Relaxed structures from a DFT study of Fe on Ga's site at the Ga core of the perfect 60° dislocation in GaAs (F-43m)

They can include metastable forms and reference structures, such as a clean host or a free molecule. Learned potentials proposed many of the starting structures, and made any amorphous part.

The defect in the dipole's cell (As288FeGa287, charge +1, net moment 4.1 μB), relaxed in r2SCAN:
576
Lattice="18.9511 -19.7375 -0.8986 22.6495 19.7375 0.508 0 0 16.0337" pbc="T T T"
As 24.814 -0.432 -0.236
As 23.009 -3.706 0.006
Ga 18.334 -2.878 -0.008
Ga 25.316 -2.869 0.016
Ga 23.184 -6.168 0.139
As 16.096 -3.753 0.082
As 20.644 -16.859 0.211
Ga 23.024 -16.023 0.207
As 23.19 -13.556 0.236
As 25.609 -10.271 0.23
Ga 20.93 -9.451 0.222
As 20.876 -6.99 0.161
As 27.961 -6.914 0.207
Ga 16.268 -6.194 0.221
As 30.328 -3.422 0.23
Ga 16.119 -16.037 0.269
As 16.276 -13.582 0.329
Ga 25.555 -12.763 0.252
Ga 18.58 -12.741 0.266
As 18.625 -10.284 0.267
Ga 27.955 -9.435 0.272
Ga 30.3 -5.983 0.281
Ga 14.069 -9.483 0.386
As 14.011 -7.06 0.389
Ga 11.644 -3.015 0.412
As 11.137 -0.641 0.384
As 11.784 -10.294 0.514
Ga 32.872 -2.75 0.497
Ga 9.476 -6.368 0.621
As 7.163 -7.05 0.727
As 9.47 -3.986 0.748
As 40.424 -0.435 0.666
As 33.495 -0.325 0.74
Ga 35.905 0.442 0.697
As 36.457 2.865 0.841
Ga 5.171 -2.855 0.878
Ga 1.195 0.442 1.049
Ga 32.133 3.955 1.009
Ga 34.441 7.037 0.963
As 5.708 -0.439 1.074
Ga 8.133 0.333 1.068
As 8.821 2.745 1.139
As 29.896 3.09 1.146
As 32.127 6.347 1.064
Ga 27.562 7.075 1.243
Ga 29.815 10.28 1.166
Ga 11.355 3.453 1.265
As 11.314 6.004 1.25
Ga 13.65 6.924 1.327
As 13.658 9.445 1.276
As 27.523 9.495 1.26
Ga 16.002 10.271 1.35
Ga 25.332 13.589 1.341
Ga 25.443 3.745 1.414
As 18.404 6.152 1.408
As 25.312 6.19 1.355
Ga 20.71 6.982 1.404
As 20.669 9.444 1.377
Ga 22.973 10.281 1.352
As 23.028 12.739 1.382
As 16.065 12.759 1.356
Ga 18.424 13.556 1.398
As 25.504 16.042 1.422
As 14.444 -0.541 1.543
As 16.251 2.835 1.462
As 23.208 2.861 1.504
Ga 18.554 3.686 1.491
As 18.622 16.021 1.461
Ga 20.995 16.864 1.467
As 21.36 -0.439 1.747
As 28.233 -0.382 1.744
Ga 16.674 0.388 1.666
Ga 23.618 0.422 1.727
As 19.515 -3.715 2.019
As 26.638 -3.614 2.048
Ga 21.793 -2.88 1.981
Ga 14.93 -2.925 2.067
Ga 30.246 0.867 2.064
Ga 19.535 -16.021 2.223
Ga 22.043 -12.73 2.241
As 22.098 -10.262 2.228
Ga 24.431 -9.444 2.224
As 17.421 -7.013 2.226
As 24.398 -6.963 2.159
Ga 19.7 -6.171 2.156
Ga 26.729 -6.11 2.185
Fe 28.967 -2.732 2.156
As 17.198 -16.883 2.261
As 19.712 -13.562 2.264
Ga 15.179 -12.733 2.346
As 29.12 -10.315 2.294
Ga 17.484 -9.461 2.276
As 31.479 -6.887 2.311
As 15.199 -10.297 2.376
Ga 12.872 -6.265 2.41
As 12.747 -3.852 2.397
Ga 10.64 -9.523 2.54
Ga 33.855 -6.123 2.456
As 34.015 -3.639 2.511
As 10.614 -7.124 2.599
Ga 36.45 -2.864 2.571
As 36.966 -0.432 2.69
Ga 39.348 0.42 2.679
Ga 6.075 -6.207 2.755
Ga 8.461 -3.092 2.793
Ga 32.557 0.715 2.79
As 6.159 -3.776 2.858
Ga 35.455 3.782 2.864
As 35.537 6.206 2.946
As 2.269 -0.414 3.047
As 33.164 3.073 2.984
As 9.046 -0.725 3.095
Ga 4.647 0.438 3.076
As 5.203 2.865 3.108
Ga 7.652 3.623 3.137
Ga 30.996 7.113 3.09
As 30.965 9.514 3.148
Ga 28.764 3.899 3.167
As 7.76 6.115 3.161
As 28.718 6.307 3.228
Ga 10.139 6.893 3.234
As 12.666 2.707 3.308
As 24.112 9.457 3.349
Ga 12.489 10.32 3.26
Ga 26.394 10.306 3.28
As 26.426 12.742 3.329
Ga 13.145 0.238 3.426
As 26.596 2.916 3.423
Ga 14.986 3.637 3.423
As 14.877 6.123 3.355
As 21.881 6.16 3.413
Ga 17.205 6.966 3.398
Ga 24.16 7.008 3.363
As 17.179 9.443 3.363
Ga 19.508 10.263 3.381
As 19.572 12.73 3.4
Ga 21.9 13.565 3.395
Ga 24.432 16.891 3.441
As 19.764 2.858 3.521
Ga 22.039 3.704 3.493
As 22.098 16.024 3.462
As 17.896 -0.444 3.718
Ga 20.158 0.411 3.711
Ga 27.042 0.499 3.717
As 24.82 -0.434 3.772
As 23.013 -3.706 4.014
Ga 18.335 -2.877 4.001
Ga 25.324 -2.873 4.005
Ga 23.185 -6.169 4.147
As 16.096 -3.752 4.091
As 20.644 -16.859 4.219
Ga 23.024 -16.023 4.215
As 23.191 -13.556 4.245
As 25.61 -10.27 4.238
Ga 20.931 -9.451 4.23
As 20.876 -6.989 4.168
As 27.967 -6.911 4.212
Ga 16.269 -6.193 4.23
As 30.364 -3.437 4.169
Ga 16.119 -16.037 4.277
As 16.276 -13.583 4.337
Ga 25.555 -12.762 4.259
Ga 18.58 -12.741 4.274
As 18.625 -10.284 4.275
Ga 27.957 -9.432 4.277
Ga 30.313 -5.985 4.289
Ga 14.07 -9.481 4.395
As 14.012 -7.059 4.398
Ga 11.644 -3.015 4.421
As 11.136 -0.642 4.391
As 11.786 -10.29 4.522
Ga 32.872 -2.758 4.517
Ga 9.476 -6.369 4.63
As 7.162 -7.05 4.735
As 40.425 -0.435 4.674
Ga 35.904 0.44 4.705
As 9.47 -3.986 4.756
As 33.496 -0.329 4.75
As 36.457 2.864 4.848
Ga 5.17 -2.855 4.887
Ga 32.137 3.967 5.018
Ga 34.444 7.042 4.971
As 5.706 -0.439 5.083
Ga 8.131 0.333 5.077
Ga 1.195 0.442 5.057
As 8.82 2.745 5.147
As 32.131 6.356 5.072
As 29.901 3.111 5.158
Ga 27.563 7.074 5.25
Ga 29.815 10.28 5.174
Ga 11.355 3.453 5.273
As 11.314 6.004 5.258
Ga 13.65 6.924 5.335
As 13.658 9.445 5.285
As 27.523 9.494 5.267
Ga 25.332 13.589 5.35
Ga 25.446 3.742 5.424
As 18.404 6.152 5.417
As 25.313 6.188 5.362
Ga 20.71 6.982 5.412
As 20.669 9.444 5.386
Ga 16.002 10.271 5.358
Ga 22.972 10.282 5.36
As 23.028 12.739 5.39
As 16.065 12.758 5.365
Ga 18.424 13.556 5.407
As 25.504 16.042 5.431
As 16.251 2.835 5.471
As 23.21 2.86 5.513
Ga 18.553 3.687 5.5
As 18.622 16.021 5.469
Ga 20.995 16.864 5.475
As 14.444 -0.54 5.552
Ga 16.674 0.388 5.675
Ga 23.622 0.421 5.737
As 21.363 -0.439 5.755
As 28.274 -0.363 5.771
As 19.519 -3.714 6.027
Ga 21.797 -2.879 5.991
As 26.61 -3.655 6.06
Ga 14.931 -2.925 6.076
Ga 28.966 -2.781 6.108
Ga 30.266 0.901 6.074
Ga 19.534 -16.022 6.231
Ga 22.041 -12.732 6.249
As 22.095 -10.266 6.237
Ga 24.426 -9.451 6.232
As 17.422 -7.012 6.234
As 24.392 -6.974 6.167
Ga 19.702 -6.17 6.164
Ga 26.721 -6.134 6.19
As 17.198 -16.884 6.269
As 19.71 -13.563 6.272
As 29.119 -10.315 6.301
Ga 17.486 -9.459 6.284
As 31.482 -6.891 6.322
Ga 15.182 -12.73 6.355
As 15.201 -10.295 6.384
Ga 12.872 -6.264 6.419
As 12.747 -3.851 6.406
Ga 10.64 -9.521 6.549
Ga 33.858 -6.126 6.467
As 34.025 -3.643 6.522
As 10.614 -7.123 6.607
Ga 36.454 -2.865 6.581
As 36.968 -0.432 6.697
Ga 39.348 0.42 6.687
Ga 6.075 -6.207 6.763
Ga 8.461 -3.092 6.801
Ga 32.568 0.725 6.796
As 6.16 -3.776 6.866
Ga 35.461 3.787 6.871
As 33.17 3.082 6.991
As 35.54 6.21 6.955
As 9.047 -0.725 7.103
As 2.269 -0.413 7.056
Ga 4.647 0.438 7.085
As 5.203 2.865 7.116
Ga 7.652 3.623 7.145
Ga 30.997 7.115 7.099
Ga 28.761 3.906 7.178
As 7.76 6.115 7.17
As 28.717 6.312 7.238
Ga 10.139 6.893 7.241
As 30.965 9.516 7.156
As 12.666 2.707 7.316
Ga 12.489 10.317 7.269
Ga 26.394 10.305 7.287
As 26.426 12.742 7.338
Ga 13.144 0.238 7.434
As 26.598 2.912 7.432
Ga 14.986 3.638 7.431
As 14.877 6.123 7.363
As 21.882 6.16 7.421
Ga 17.205 6.966 7.407
Ga 24.161 7.007 7.371
As 17.179 9.443 7.371
As 24.112 9.456 7.357
Ga 19.508 10.263 7.39
As 19.572 12.73 7.408
Ga 21.9 13.565 7.403
Ga 24.432 16.891 7.449
As 19.765 2.858 7.529
Ga 22.04 3.703 7.502
As 22.098 16.024 7.471
As 17.898 -0.444 7.726
Ga 20.16 0.411 7.719
Ga 27.047 0.494 7.726
As 24.824 -0.433 7.784
As 23.018 -3.707 8.024
Ga 18.336 -2.878 8.009
Ga 25.328 -2.87 8.022
As 16.098 -3.752 8.098
As 20.643 -16.859 8.228
Ga 23.024 -16.024 8.223
As 25.608 -10.273 8.247
Ga 20.93 -9.452 8.238
As 20.876 -6.99 8.177
As 27.96 -6.919 8.221
Ga 16.27 -6.193 8.238
Ga 23.185 -6.171 8.155
As 30.34 -3.437 8.206
Ga 16.121 -16.037 8.285
As 16.276 -13.582 8.346
As 23.19 -13.557 8.253
Ga 25.554 -12.764 8.268
Ga 18.58 -12.741 8.283
As 18.625 -10.284 8.284
Ga 27.955 -9.438 8.286
Ga 30.303 -5.993 8.29
Ga 14.071 -9.481 8.403
As 14.013 -7.058 8.406
Ga 11.644 -3.015 8.429
As 11.136 -0.641 8.401
As 11.786 -10.289 8.53
Ga 32.878 -2.743 8.513
Ga 9.476 -6.368 8.638
As 7.163 -7.05 8.744
As 40.425 -0.435 8.683
Ga 35.91 0.443 8.712
As 9.47 -3.986 8.765
As 33.501 -0.321 8.757
Ga 5.171 -2.855 8.895
As 36.459 2.866 8.857
Ga 32.139 3.968 9.026
Ga 34.445 7.043 8.979
As 5.708 -0.439 9.091
Ga 8.133 0.334 9.085
Ga 1.195 0.442 9.066
As 32.132 6.357 9.08
As 8.82 2.746 9.155
As 29.902 3.111 9.164
Ga 29.815 10.28 9.183
Ga 11.355 3.453 9.282
As 11.314 6.004 9.267
Ga 13.65 6.923 9.344
Ga 27.562 7.076 9.26
As 13.658 9.444 9.295
As 27.523 9.496 9.276
Ga 25.446 3.742 9.43
As 18.404 6.152 9.425
As 25.313 6.187 9.371
Ga 20.71 6.982 9.42
As 20.669 9.444 9.394
Ga 16.002 10.269 9.368
Ga 22.973 10.282 9.368
As 23.028 12.739 9.398
As 16.066 12.757 9.375
Ga 18.425 13.556 9.416
Ga 25.332 13.589 9.358
As 25.504 16.042 9.439
As 16.25 2.836 9.479
As 23.21 2.86 9.521
Ga 18.553 3.687 9.508
As 18.624 16.02 9.479
Ga 20.996 16.864 9.485
As 14.444 -0.541 9.56
Ga 16.674 0.388 9.682
Ga 23.622 0.421 9.745
As 21.363 -0.44 9.764
As 28.273 -0.359 9.787
As 19.519 -3.715 10.036
Ga 21.798 -2.88 9.997
As 26.605 -3.656 10.076
Ga 14.931 -2.925 10.084
Ga 28.95 -2.771 10.138
Ga 30.269 0.902 10.081
Ga 19.535 -16.022 10.239
As 22.095 -10.267 10.245
Ga 24.425 -9.452 10.24
As 17.422 -7.012 10.243
As 24.391 -6.975 10.176
Ga 19.702 -6.17 10.173
Ga 26.719 -6.137 10.201
As 17.199 -16.884 10.278
As 19.71 -13.564 10.281
Ga 22.04 -12.733 10.258
As 29.118 -10.317 10.31
Ga 17.486 -9.46 10.293
As 31.476 -6.886 10.328
Ga 15.182 -12.73 10.363
As 15.201 -10.295 10.393
Ga 12.872 -6.264 10.427
As 12.747 -3.852 10.413
Ga 33.854 -6.124 10.473
As 34.015 -3.639 10.526
Ga 10.641 -9.521 10.557
As 10.615 -7.123 10.616
Ga 36.45 -2.864 10.588
As 36.968 -0.432 10.706
Ga 39.349 0.42 10.695
Ga 6.075 -6.207 10.772
Ga 8.461 -3.091 10.81
Ga 32.57 0.727 10.804
As 6.159 -3.776 10.875
Ga 35.461 3.788 10.88
As 33.171 3.083 11
As 35.54 6.21 10.963
As 9.045 -0.725 11.112
As 2.269 -0.414 11.064
Ga 4.647 0.438 11.093
As 5.203 2.865 11.124
Ga 30.997 7.115 11.108
Ga 7.651 3.623 11.154
Ga 28.761 3.905 11.186
As 7.759 6.114 11.178
As 28.718 6.312 11.246
As 30.966 9.516 11.165
As 12.666 2.707 11.325
Ga 10.139 6.892 11.25
Ga 12.487 10.32 11.277
Ga 26.394 10.306 11.297
As 26.426 12.742 11.347
Ga 13.146 0.238 11.443
As 26.597 2.914 11.44
Ga 14.986 3.637 11.44
As 14.877 6.123 11.372
As 21.881 6.16 11.429
Ga 17.205 6.965 11.416
Ga 24.16 7.008 11.377
As 17.18 9.442 11.38
As 24.112 9.457 11.365
Ga 19.508 10.263 11.398
As 19.573 12.729 11.417
Ga 21.901 13.565 11.412
As 19.763 2.858 11.537
Ga 22.038 3.704 11.508
As 22.099 16.023 11.479
Ga 24.433 16.891 11.458
As 17.896 -0.444 11.734
Ga 20.158 0.411 11.726
Ga 27.044 0.497 11.739
As 24.822 -0.433 11.793
As 23.015 -3.707 12.033
Ga 18.336 -2.878 12.017
Ga 25.323 -2.87 12.037
As 16.097 -3.752 12.107
As 20.643 -16.859 12.237
Ga 23.024 -16.024 12.232
Ga 20.93 -9.452 12.247
As 20.876 -6.99 12.186
As 27.959 -6.918 12.232
Ga 16.27 -6.193 12.246
Ga 23.184 -6.171 12.164
As 30.336 -3.433 12.222
Ga 16.121 -16.037 12.294
As 23.19 -13.557 12.262
Ga 25.554 -12.764 12.277
Ga 18.58 -12.741 12.292
As 18.625 -10.284 12.292
As 25.608 -10.273 12.255
Ga 27.955 -9.438 12.296
Ga 30.301 -5.99 12.302
As 16.276 -13.582 12.354
Ga 14.071 -9.481 12.411
As 14.013 -7.058 12.415
Ga 11.644 -3.015 12.437
As 11.136 -0.642 12.407
As 11.786 -10.29 12.539
Ga 32.876 -2.742 12.524
Ga 9.476 -6.368 12.647
As 40.424 -0.435 12.692
Ga 35.91 0.442 12.721
As 7.163 -7.05 12.752
As 9.471 -3.986 12.773
As 33.5 -0.321 12.765
Ga 5.17 -2.855 12.904
As 36.459 2.866 12.865
Ga 32.138 3.968 13.035
Ga 34.445 7.042 12.988
As 5.706 -0.439 13.1
Ga 8.13 0.333 13.094
Ga 1.195 0.442 13.074
As 32.131 6.356 13.089
As 8.82 2.745 13.164
As 29.902 3.11 13.172
Ga 29.815 10.28 13.191
Ga 11.355 3.453 13.29
As 11.314 6.004 13.276
Ga 27.562 7.075 13.268
As 13.656 9.447 13.302
As 27.523 9.495 13.285
Ga 25.442 3.747 13.434
As 18.404 6.152 13.433
As 25.312 6.191 13.378
Ga 13.65 6.925 13.353
Ga 20.71 6.982 13.429
As 20.669 9.444 13.402
Ga 16.002 10.27 13.375
Ga 22.973 10.281 13.377
As 23.028 12.739 13.407
As 16.064 12.759 13.382
Ga 18.424 13.556 13.424
Ga 25.332 13.589 13.367
As 25.504 16.042 13.448
As 16.251 2.835 13.487
As 23.207 2.861 13.528
Ga 18.553 3.686 13.517
As 18.622 16.021 13.486
Ga 20.995 16.864 13.493
As 14.444 -0.541 13.568
Ga 16.674 0.387 13.691
As 21.359 -0.439 13.771
As 28.268 -0.358 13.801
Ga 23.617 0.422 13.751
As 19.516 -3.715 14.044
Ga 21.794 -2.88 14.005
As 26.602 -3.654 14.09
Ga 14.93 -2.925 14.092
Ga 30.264 0.901 14.092
Ga 19.534 -16.022 14.248
Ga 24.425 -9.451 14.249
As 24.391 -6.975 14.185
Ga 19.701 -6.171 14.182
Ga 26.719 -6.134 14.211
Ga 28.949 -2.771 14.163
As 17.198 -16.883 14.286
As 19.71 -13.564 14.289
Ga 22.04 -12.733 14.266
As 22.095 -10.267 14.254
As 29.118 -10.315 14.32
Ga 17.485 -9.46 14.301
As 17.422 -7.013 14.251
As 31.476 -6.882 14.338
Ga 15.181 -12.731 14.372
As 15.2 -10.296 14.401
Ga 12.872 -6.265 14.436
As 12.747 -3.852 14.422
Ga 33.855 -6.123 14.482
As 34.017 -3.64 14.533
Ga 10.64 -9.522 14.566
As 10.614 -7.124 14.624
Ga 36.452 -2.863 14.597
As 36.966 -0.432 14.716
Ga 39.348 0.42 14.704
Ga 6.075 -6.207 14.78
Ga 8.461 -3.091 14.818
Ga 32.566 0.725 14.813
As 6.16 -3.776 14.883
Ga 35.461 3.787 14.889
As 33.17 3.08 15.007
As 35.539 6.209 14.972
As 9.047 -0.725 15.119
As 2.269 -0.414 15.073
Ga 4.647 0.438 15.102
As 5.203 2.865 15.133
Ga 30.997 7.113 15.116
Ga 7.652 3.623 15.163
Ga 28.762 3.903 15.194
As 7.759 6.115 15.187
As 30.965 9.515 15.174
As 12.666 2.707 15.333
As 28.718 6.31 15.256
Ga 10.139 6.893 15.259
Ga 12.487 10.322 15.287
Ga 26.394 10.306 15.305
As 26.591 2.926 15.444
Ga 14.986 3.637 15.448
As 14.877 6.123 15.38
As 21.881 6.16 15.438
Ga 17.205 6.966 15.424
Ga 24.16 7.008 15.387
As 17.179 9.443 15.388
As 24.112 9.457 15.374
Ga 19.508 10.263 15.406
As 19.572 12.729 15.425
As 26.426 12.742 15.355
Ga 21.9 13.565 15.42
Ga 13.145 0.238 15.451
As 19.764 2.858 15.546
Ga 22.038 3.704 15.518
As 22.098 16.024 15.488
Ga 24.432 16.891 15.466
As 17.896 -0.444 15.743
Ga 20.157 0.411 15.736
Ga 27.029 0.515 15.742
